Calculations on CsPbCO3F [P-6m2] with PBEsol yield a shear modulus (Hill average) of 16.19 GPa, a Young's modulus (Hill average) of 43.77 GPa, an elastic constant C11 of 73.75 GPa, an elastic constant C12 of 45.71 GPa and an elastic constant C13 of 28.79 GPa.
With PBEsol, we obtain for monoclinic lutetium indium bismuth telluride (LuIn₂BiTe₄) [P2/m] (in the LaIn₂BiTe₄ lattice) (remark: doubtful: differences from other cells or methods may come from unequal k-meshes, smearings or other settings) a shear modulus (Hill average) of 18.21 GPa and a Young's modulus (Hill average) of 44.90 GPa.
With PET-OMat-S (machine-learned potential), we obtain for monoclinic Ag₂SnSbTe₄ [P2/m] a shear modulus (Hill average) of 17.15 GPa, a Young's modulus (Hill average) of 45.93 GPa, a Poisson's ratio (Hill average) of 0.339, a longitudinal speed of sound in a polycrystal of 3.163 km/s, a transverse speed of sound in a polycrystal of 1.560 km/s and an elastic Debye temperature of 170.8 K.
Calculations on tetragonal chromium platinum phosphide (CrPt₆P) [P4/mmm] with MACE-MPA-0 (machine-learned potential) yield a shear modulus (Hill average) of 55.39 GPa, a Young's modulus (Hill average) of 153.1 GPa, an elastic constant C11 of 281.8 GPa, an elastic constant C12 of 190.2 GPa, an elastic constant C13 of 182.1 GPa and an elastic constant C33 of 268.3 GPa.
Calculations on Ti2Mn2Rh2AlGe [P-4m2] with PET-OMat-S (machine-learned potential) yield a shear modulus (Hill average) of 98.93 GPa, a Young's modulus (Hill average) of 253.3 GPa, an elastic constant C11 of 323.0 GPa, an elastic constant C12 of 129.7 GPa, an elastic constant C13 of 123.2 GPa and an elastic constant C33 of 330.2 GPa.
With MACE-MPA-0 (machine-learned potential), we obtain for SnPb2Si13 [P-42m] a shear modulus (Hill average) of 29.69 GPa, a Young's modulus (Hill average) of 77.76 GPa, an elastic constant C11 of 98.84 GPa, an elastic constant C12 of 50.16 GPa, an elastic constant C13 of 53.65 GPa and an elastic constant C33 of 99.53 GPa.
With PET-MAD-S 1.6 (machine-learned potential), we obtain for trigonal W₃TiC₂Ge₂ [P3m1] a shear modulus (Hill average) of 87.92 GPa, a Young's modulus (Hill average) of 227.9 GPa, an elastic constant C11 of 277.8 GPa, an elastic constant C12 of 118.9 GPa, an elastic constant C13 of 153.0 GPa and an elastic constant C33 of 276.0 GPa.
Calculations on monoclinic Mo₃SSe₅ [Cm] with MACE-MPA-0+D3(BJ) (machine-learned potential) yield a shear modulus (Hill average) of 30.73 GPa, a Young's modulus (Hill average) of 78.46 GPa and a Poisson's ratio (Hill average) of 0.277.